Crystal, System, Method, Remark, "Core-level Mo 3d5/2 binding energy (from the Fermi level, calibrated to one measured line) [eV]", Core-level Mo 3d5/2 binding-energy shift (relative to the substrate's own line) [eV], Initial-state part of the Mo 3d5/2 shift (relative to the substrate's own line) [eV], Final-state (screening) part of the Mo 3d5/2 shift (relative to the substrate's own line) [eV]
bare Mo(110), "surface Mo atom (bonded to 10 Mo, and to 2 Cl of the adsorbate; 0.1 Å above the adsorbate-free surface's top heavy atom) beside reacted InCl3 (split into In (on Mo) and 3 × Cl (on Mo)), coverage 0.89 per nm²", r²SCAN ΔSCF on r²SCAN+rVV10 geometries, "its lab check passed, but had no case like this; other products may be lower", 227.83, -0.06, 0.15, -0.21